- orthorhombic CaSn2Te3 (calcium tin telluride) in No. 71: PET-OMat-S (machine-learned potential) (remark: without LO-TO splitting) highest optical phonon frequency at Γ 155 cm⁻¹
- PtS2 (platinum sulfide), Fe_Pt defect in a sheet, 25% Fe doping: LDA (VWN)+U total spin moment per cell 2 μB, highest spin moment of any atom 2.530 μB
- monoclinic Rb2WClI3Br2 in No. 8: optB88-vdW (remark: doubtful: it includes the strain energy of another functional's geometry) alloy formation enthalpy from the I4mm parent compounds Rb2WClBr5 and Rb2WClI5 2.719 meV per atom
- trigonal NaRhS2 (sodium rhodium sulfide) in No. 164, (10-10) surface plane, film thickness 9.3 Å: BEEF-vdW surface energy 0.8 J/m²
- La3Ni3Ge2 in Cmcm, (010) surface, 10.3 Å film: HSE06 hybrid DFT electronic density of states near the Fermi level (within about 0.2 eV) 0.514 states/eV per atom
- cubic PtBiS (platinum bismuth sulfide) in No. 198, (001) surface plane, film thickness 9.4 Å: DFT-LDA (remark: doubtful: it includes the strain energy of another functional's geometry) surface energy 0.7 J/m²
- tetragonal NbF4 (niobium fluoride) in No. 139: r2SCAN+rVV10 average volume per atom 13 A^3/atom
- rhombohedral Rb5AgAs2 (rubidium silver arsenide) in No. 166: PET-OMat-S (machine-learned potential) elastic stiffness constant C44 3.98 GPa, Poisson's ratio from the Hill-averaged bulk and shear moduli 0.311, longitudinal sound velocity v_l (polycrystalline) 2.443 km/s, speed of sound (shear waves, polycrystal) 1.278 km/s, Debye temperature from elastic constants 126.6 K
- monoclinic Mg3Pt7 intermetallic in No. 12: r2SCAN+D3(BJ) average volume per atom 15 A^3/atom
- orthorhombic Mg8Au3Sn2 intermetallic in No. 65, (010) surface plane, film thickness 13.7 Å: r2SCAN+D3(BJ) E_vac − E_F 4.5 eV
- tetragonal Zr2RuGa8 intermetallic in No. 123, Ru_Zr^{0} defect, calculated in a cell of 44 atoms: r2SCAN meta-GGA electronic density of states near the Fermi level (within about 0.4 eV) 0.380 states/eV per atom
- trigonal Hf2NiCu3Ga2 intermetallic in No. 156: HSE06 hybrid DFT calculated electronic band gap 0.0 eV
- monoclinic Hf3CuGa3 intermetallic in No. 12, Zr_Hf defect (9-fold site), site fraction 1/18: BEEF-vdW electronic density of states near the Fermi level (within about 0.4 eV) 0.579 states/eV per atom
- Ti4N in Pm-3m: DFT-LDA electronic density of states near the Fermi level (within about 0.4 eV) 0.989 states/eV per atom
- rhombohedral CrCl3 in R-3, sheet, 2 layers: r2SCAN+rVV10 highest spin moment of any atom 2.956 μB
- orthorhombic Ba6Zn2HgIn3 intermetallic in No. 71: r2SCAN meta-GGA heat of formation -0.4 eV/atom